DFT results

Q: What does harmonic transition-state theory on rev-vdW-DF2 give for the elementary step SiH4* → SiH3* + H* on (CH3)3CN-covered Mo(110) with 1.7 preadsorbed (CH3)3CN per nm² (lateral cell area: 1.75 nm²) (remark: this method missed its lab check on clean surfaces' barriers; an adsorbed state may be short-lived; no saddle was found on the path)?
A: The log10 of the backward rate constant in site⁻¹ s⁻¹ at 300 °C and unit coverages is 9.8.

Task: estimate the r2SCAN ΔSCF on r2SCAN+rVV10 geometries result for a surface Ga atom (bonded to 3 O, and to N of the adsorbate; 1.9 Å below the adsorbate-free surface's top heavy atom) beside reacted ZrCp(NMe2)3 (split into C9H17N2Zr (on O and Zn) and C2H6N (on Ga)) on InGaZnO4 (amorphous, bare surface) (adsorption density 0.86 nm⁻²) (remark: its lab check passed, but had no case like this; one small patch, and a learned potential made the glass; its calibration, in a metal, may not carry over; other products may be lower).
Answer: Ga 2p3/2 core-level binding energy (CLBE, from the surface's pre-adsorption vacuum level, aligned to one measured peak) 1122.79 eV

Q: What does PBEsol on HSE06 geometries give for interstitial Hf (charge +2; 1.0 Å into the amorphous SiO2 from the interface; nearest its centre are Hf at 0.0 Å, O at 2.0 Å and O at 2.0 Å) in a stack of m-HfO2(001)/a-SiO2 heterostructure (remark: atoms' shifts narrowly missed their lab check; one small model of the interface; includes a wider rearrangement of the stack; atoms move off their sites)?
A: The change in O 1s binding energy on introducing the defect (initial-state model, single-atom value, 3rd highest among 3 kinds of site 2.0 Å from the defect centre) is 0.19 eV, the defect-induced initial-state O 1s binding-energy shift for one atom 2.0 Å from the defect center (2nd highest value among 3 site types at that distance) is 0.34 eV, the initial-state O 1s core-electron binding energy shift (ΔCEBE) induced by the defect on one atom lying 2.0 Å from its centre, the highest in value of 3 classes at that radius is 0.67 eV, the defect-induced initial-state O 1s CLS of a single atom at 2.1 Å from the centre of the defect is 0.29 eV, the defect-induced initial-state O 1s CLS of a single atom at 2.2 Å from the centre of the defect is 1.33 eV and the defect-induced initial-state O 1s CLS of a single atom at 2.6 Å from the centre of the defect is 1.89 eV.

Q: What does transition-state theory on rev-vdW-DF2//r2SCAN+rVV10 give for the reaction Ru(EtCp)2 → C14H17Ru* + H* (by C-H scission; Ru(EtCp)2 = bis(ethylcyclopentadienyl)ruthenium) at a full inhibitor layer of benzotriazole (bound by benzotriazole → C6H5N3*; 1.9 per nm²) on bare Ru(0001) (1.57 nm² cell, gas at 10 Pa) (remark: not checked against measurements; with estimated vibrations)?
A: The activation energy for reaction out of the adsorbed state from the Arrhenius equation at 250 °C is 0.26 eV, the log10 of the first-order rate constant for reaction of the adsorbed species, in s⁻¹, at 250 °C is 10.4, the log10 of the back-reaction rate constant in s⁻¹ at 250 °C is 9.2 and the base-10 logarithm of the reactive sticking coefficient, 250 °C is -0.2.

Q: What does transition-state theory on rev-vdW-DF2//r2SCAN+rVV10 give for the reaction [C5H7O2]* + HfCp(NMe2)3 → NMe2* + [C5H7O2]Hf(C5H5)(NMe2)2 (HfCp(NMe2)3 = (cyclopentadienyl)tris(dimethylamido)hafnium) at a full inhibitor layer of acetylacetone (enol) (bound by Hacac + NH2* → C5H7O2* + NH3; 3.4 per nm²) on NH2/NH-terminated amorphous Si3N4 (4.3 NH2/nm², 4.3 NH/nm²) (1.16 nm² supercell, gas pressure 10 Pa) (remark: not checked against measurements; a structure isn't fully relaxed; from a constrained structure, not a true saddle; its edge-sharing tetrahedra may be unusually reactive; one patch of a glass that a learned potential made; other bonds change too; the slab has a lower form; with estimated vibrations)?
A: The activation energy for reaction out of the adsorbed state from the Arrhenius equation at 250 °C is 5.37 eV, the log10 of the first-order rate constant for reaction of the adsorbed species, in s⁻¹, at 250 °C is -38.6 and the base-10 logarithm of the reactive sticking coefficient, 250 °C is -54.7.

Task: estimate the rev-vdW-DF2 result for NH2-covered Sc/Si-terminated ScSi(010) (c < a < b setting) (lateral cell area: 1.16 nm²).
Answer: surface work function at 6.9 adsorbates/nm² 2.95 eV and mean Bader charge per adsorbate at 6.9 per nm² -0.70 e

Q: What does PBE0-D3(BJ) give for the gas-phase reaction AlH2(iPr-amd) → AlH2(CH3) + CH3CH(CH3)NCNCH(CH3)CH3 (iPr-amd: N,N'-diisopropylacetamidinate) (remark: not checked against measurements)?
A: The 298 K enthalpy of reaction is 274.8 kJ mol⁻¹ and the ΔrS at 298 K, 1 bar is 203 J/(mol K).

Q: What does optB88-vdW//rev-vdW-DF2 give for OH on W(110) (remark: the same calculation in rev-vdW-DF2 missed its lab check)?
A: The ΔEf [H2O(g)/H2(g) reference] is -1.34 eV.